Computed values

## Ir(111) slab, initially bare, with N surface coverage of 3.9 atoms per square nanometre, 0.76 nm^2 surface supercell
r2SCAN+rVV10 results
initial-state mean Bader charge of the surface iridium atoms that go on to bond 1 added N: -0.07 e
mean atoms-in-molecules (AIM) Bader charge after the modification for surface Ir having 1 added N in its coordination shell: 0.22 e
initial mean bond distance to back-bonded Ir neighbors, intact bonds, for surface Ir that takes up 1 added N: 2.699 Å
mean Ir–Ir back-bond length after modification, intact back bonds of surface Ir bonded to 1 added N: 2.729 Å

## gaseous 4-CF3C6H4NH2, name: 4-(trifluoromethyl)aniline
B2GP-PLYP-D3(BJ)//ωB97X-D3(BJ) results
vertical ionisation energy (VIE): 8.46 eV
adiabatic ionization potential: 8.17 eV

## rutile SnO2, point defect Ru_Sn, energetically preferred configuration in each charge state
HSE results
remark: the supercell may bias an open shell's anisotropy; not checked against measurements
E_f(strained) − E_f(unstrained) for q = +1 at EF = E_VBM, hydrostatic ΔV/V0 = -1.5%: -105 meV
E_f(strained) − E_f(unstrained) for q = +1 at EF = E_VBM, hydrostatic ΔV/V0 = +1.5%: 99 meV
formation energy at -2% (001) biaxial strain relative to the unstrained crystal, charge state +1, Fermi level at the valence band maximum: -174 meV
formation energy at +2% (001) biaxial strain relative to the unstrained crystal, charge state +1, Fermi level at the valence band maximum: 125 meV
formation energy relative to the unstrained crystal at -1% strain under [100] uniaxial stress, charge +1, Fermi energy at the valence band edge: -19 meV
formation energy relative to the unstrained crystal at +1% strain under [100] uniaxial stress, charge +1, Fermi energy at the valence band edge: 13 meV

## am-SiO2 with a surface OH concentration of 4.1 per nm², N atom (in C4H12N2Zr; bonded to 2 C and Zr; one of 2 alike) of the adsorbed product of the step O-H* + O-Zr(NMe2)3* → (O)2Zr(NMe2)2* + HNMe2 (earlier: Zr(NMe2)4 binds at O-H and loses NMe2 as HNMe2), adsorbate coverage of 0.69 per nm²
r2SCAN+rVV10 results
remark: one small patch, and a learned potential made the glass; the surface is metastable, as it has a lower form; the product may have lower forms
smallest bonded N–C distance: 1.44 Å
longest N-C bond distance: 1.45 Å
nitrogen–zirconium bond length: 2.01 Å
z − z(top heavy atom of the adsorbate-free surface): 2.0 Å

## H/Ge(100)-(2×1) with H-Ge-Ge-H dimers, etch step (*Ge)2(*GeH)GeF + H2O(g) → (*Ge)2GeF(OH) + *GeH2 (H2O breaking the Ge-Ge dimer bond), supercell cross-section 1.28 nm²
r2SCAN+rVV10 results
Ge-O distance at the transition state (a bond that the reaction forms): 2.07 Å
Ge-H distance at the transition state (a bond that the reaction forms): 2.38 Å
oxygen–hydrogen separation in the transition state for the bond that breaks: 1.00 Å
TS bond distance of the Ge–Ge bond cleaved in the reaction: 3.25 Å

## Cu + Tc system (two neutral atoms in free space), for the lowest state found, signed by the polarity of the technetium end
scalar-relativistic r2SCAN results
dipole moment function μ(R) at R = 0.3 Å: -0.35 D
dipole moment function μ(R) at R = 0.35 Å: 0.61 D
dipole moment function μ(R) at R = 0.4 Å: 5.09 D
dipole moment function μ(R) at R = 0.45 Å: 4.54 D
dipole moment function μ(R) at R = 0.5 Å: 2.89 D
dipole moment function μ(R) at R = 0.6 Å: 3.28 D

## 4H-SiC, point defect Ru_C, substitutional 2a site bonded to 4 Si, mean bond length at the site 1.89 Å, atoms exchanged with the pure elemental phases
r2SCAN with HSE06 band edges results
remark: not converged with the cell's size; not checked against measurements
formation energy (EF = Eg/2): 5.18 eV
energetically most favorable charge state, Fermi level halfway between VBM and CBM: 0.00 e

## gas-phase DEA reaction CH3Cl + e⁻ → CH3⁻ + Cl
B2GP-PLYP-D3(BJ)//ωB97X-D3(BJ) results
remark: not checked against measurements
0 K thermochemical threshold energy: 3.48 eV